Simulation summary

Calculations on ordered Na<sub>0.25</sub>Li<sub>0.75</sub>H (Pm-3m) with r²SCAN+D3(BJ)-ATM yield a volume of 9.5 A^3/atom.
With RPBE, we obtain for a Si<sub>B</sub> center in a sheet of BSb (1 in 16) (remark: doubtful) an ionisation energy of 4.47 eV.
With PBE, we obtain for the (11-20) surface of AgCuBr2 (P3m1) (6.3 Å film) a theoretical minimum vertical band gap of 1.635 eV.
With PBE+D3(BJ), we obtain for a sheet of BiTeI (P63mc) (1 layer) a hole effective mass (harmonic mean over directions) of 0.743 m₀.
With PBEsol, we obtain for the (010) surface of SrSnS3 (Pnma) (7.7 Å film) a CBM depth below vacuum of 4.42 eV.
Calculations on the (010) surface of MgZnO2 (Cmmm) (7.7 Å film) with LDA yield a surface energy σ of 3.47 J/m^2.
With PBEsol, we obtain for the (110) surface of rock-salt TlBr (Fm-3m) (4.6 Å film) an ionisation energy of 5.73 eV.
Calculations on a neutral v<sub>Mn</sub> center in LiMnAs (lithium manganese arsenide) (P4/nmm) (24-atom cell, from the pure elements) with r²SCAN (remark: doubtful: it includes the strain energy of another functional's geometry) yield a formation enthalpy of 2.15 eV.